Simulation summary

Calculations on the mean spectrum of 8 random O atoms in melt-quenched amorphous InGaZnO4 (quench rate 270 K/ps) (non-defective cell, melt-quench realization 3, spectrum broadened by 1 eV, photon energies calibrated using the experimental ZnO peak) with r2SCAN with a full core hole (remark: such values missed their lab check; a learned potential made the glass) yield an onset of the O K-edge absorption (where the cross-section reaches 0.25 Mb) of 531.77 eV, a centroid of the O K-edge absorption (over 528 to 548 eV) of 538.42 eV and a peak energy of the O K-edge absorption (the only peak) of 534.2 eV.